Simulation summary

With rev-vdW-DF2, we obtain for the reaction Al(N(CH3)2)3* → Al(N(CH3)2)2* + N(CH3)2* on Al/Ni-terminated NiAl(110) precovered with 21.9 Ni per nm² (cell cross-section 1.64 nm^2) (remark: this method missed its lab check on clean surfaces' barriers; the program warned about an electronic state) a forward activation barrier from the adsorbed reactant of 0.48 eV, an apparent activation energy relative to the gas-phase reactant of -3.11 eV and a transition-state destabilization relative to the clean surface, both energies referenced to the gas (positive = less stable) of -1.23 eV.
Calculations on HCOOH* → HCO* + OH* on C<sub>6</sub>H<sub>6</sub>-precovered Mo(321) (1.2 C<sub>6</sub>H<sub>6</sub>/nm²) (cell cross-section 1.67 nm^2) with optB88-vdW//rev-vdW-DF2 (remark: the same calculation in rev-vdW-DF2 missed its lab check on clean surfaces' barriers) yield a forward activation barrier from the adsorbed reactant of 0.18 eV and a reverse activation energy relative to the separately adsorbed products of 1.91 eV.
With rev-vdW-DF2, we obtain for the dissociation of adsorbed N<sub>2</sub>H<sub>4</sub> into 2 adsorbed NH<sub>2</sub> on Rh(111) with 9.9 preadsorbed CO per nm² (cell cross-section 1.01 nm^2) (remark: this method missed its lab check on clean surfaces' barriers) a forward activation barrier from the adsorbed reactant of 1.32 eV, a reverse activation energy relative to the separately adsorbed products of 1.42 eV and a transition-state destabilization relative to the clean surface, both energies referenced to the gas (positive = less stable) of 0.41 eV.
With optB88-vdW//rev-vdW-DF2, we obtain for the Al(CH<sub>3</sub>)<sub>3</sub>* → Al(CH<sub>3</sub>)<sub>2</sub>* + CH<sub>3</sub>* step on Al-terminated RuAl(100) already holding 1.9 PF<sub>3</sub>* per nm² (cell cross-section 1.07 nm^2) (remark: the same calculation in rev-vdW-DF2 missed its lab check on clean surfaces' barriers; an adsorbed state may be short-lived) a forward activation barrier from the adsorbed reactant of 0.71 eV.
Calculations on the surface reaction CCCH(O)O_ads → CCCHO_ads + O_ads on single-crystal Ir(100) with RPBE//rev-vdW-DF2 yield a forward activation barrier from the adsorbed reactant of 0.06 eV.
With RPBE//rev-vdW-DF2, we obtain for the reaction NiH(tmeda)Cl* → Ni(tmeda)Cl* + H* on Al-terminated Ni2Al3(10-11) (tmeda: tetramethylethylenediamine) a forward activation barrier from the adsorbed reactant of 0.48 eV.
Calculations on H<sub>2</sub>(ads) → 2 H(ads) on Ru(0001) covered with 2.9 PF<sub>3</sub> nm⁻² (cell cross-section 1.02 nm^2) with optB88-vdW//rev-vdW-DF2 (remark: the same calculation in rev-vdW-DF2 missed its lab check on clean surfaces' barriers) yield a forward activation barrier from the adsorbed reactant of 0.06 eV, a reverse activation energy relative to the separately adsorbed products of 0.65 eV, an apparent activation energy relative to the gas-phase reactant of -0.40 eV and a transition-state destabilization relative to the clean surface, both energies referenced to the gas (positive = less stable) of -0.01 eV.
With RPBE//rev-vdW-DF2, we obtain for the reaction TiCpCl2* → TiCl2* + (Cp)* on Si/Ti-terminated C54-TiSi2(131) (axes a < b < c) (remark: the barrier may be too low, as DFT didn't follow the whole path; a much lower path may exist; DFT didn't follow the whole path) a forward activation barrier from the adsorbed reactant of 1.33 eV.
With optB88-vdW//rev-vdW-DF2, we obtain for the reaction Al(N(CH3)2)(acac)* → Al(acac)* + N(CH3)2* on Al/Cu-terminated θ-CuAl2(101) (acac: acetylacetonate) (remark: the same calculation in rev-vdW-DF2 missed its lab check) a forward activation barrier from the adsorbed reactant of 1.01 eV.
Calculations on the reaction Co(CO)2* → Co(CO)* + CO* on Al/Co-terminated CoAl(110) precovered with 6.6 CO per nm² (0.91 nm² cell) with r2SCAN+rVV10//rev-vdW-DF2 (remark: the same calculation in rev-vdW-DF2 missed its lab check on clean surfaces' barriers; the energy of spin polarization is rev-vdW-DF2's; the program warned about an electronic state; the layer rearranges into a higher form than its reference, and a lower one may exist; the slab's lower magnetic state isn't used) yield a forward activation barrier from the adsorbed reactant of 1.06 eV.
With RPBE//rev-vdW-DF2, we obtain for the reaction Ni(iPr-dad)2* → Ni(CH3CH(CH3)NCHCHNC(CH3)CH3)(iPr-dad)* + H* on Ni/Si-terminated NiSi(111) precovered with 2.6 Si per nm² (1.54 nm² cell, iPr-dad: 1,4-diisopropyl-1,4-diazabutadiene) (remark: DFT didn't follow the whole path; the reactant is unbound in this method, so this means little) a forward activation barrier from the adsorbed reactant of 0.75 eV.
With RPBE//rev-vdW-DF2, we obtain for the reaction CH3* → CH2* + H* on Si-terminated TaSi2(10-12) precovered with 7.9 CH3 per nm² (cell cross-section 1.53 nm^2) (remark: the surface itself rearranges; the layer rearranges into a higher form than its reference, and a lower one may exist; the layer has a lower arrangement that the search missed) a forward activation barrier from the adsorbed reactant of 0.63 eV.
Calculations on the reaction Si3H8* → SiH3SiH2* + SiH3* on Si-terminated CoSi2(111) precovered with 0.7 iPr-dad per nm² (1.49 nm² cell, iPr-dad: 1,4-diisopropyl-1,4-diazabutadiene) with r2SCAN+rVV10//rev-vdW-DF2 (remark: the same calculation in rev-vdW-DF2 missed its lab check on clean surfaces' barriers) yield a forward activation barrier from the adsorbed reactant of 0.79 eV, a reverse activation energy relative to the separately adsorbed products of 2.67 eV and an apparent activation energy relative to the gas-phase reactant of 0.15 eV.
Calculations on the reaction CH3CHCH2* → CH3CCH2* + H* on Si/Ti-terminated Ti5Si3(0001) with optB88-vdW//rev-vdW-DF2 (remark: the same calculation in rev-vdW-DF2 missed its lab check; the program warned about an electronic state) yield a forward activation barrier from the adsorbed reactant of 0.77 eV and an apparent activation energy relative to the gas-phase reactant of -1.05 eV.
Calculations on Pt(PF<sub>3</sub>)* → Pt* + PF<sub>3</sub>* on the Pt(111) surface with r2SCAN+rVV10//rev-vdW-DF2 (remark: the same calculation in rev-vdW-DF2 missed its lab check) yield a forward activation barrier from the adsorbed reactant of 0.45 eV.
Calculations on SiF<sub>2</sub>I<sub>2</sub>* → SiF<sub>2</sub>I* + I* on the Si-terminated (10-11) surface of hexagonal MoSi<sub>2</sub> with r2SCAN+rVV10//rev-vdW-DF2 (remark: the same calculation in rev-vdW-DF2 missed its lab check) yield a forward activation barrier from the adsorbed reactant of 0.41 eV and an apparent activation energy relative to the gas-phase reactant of -0.15 eV.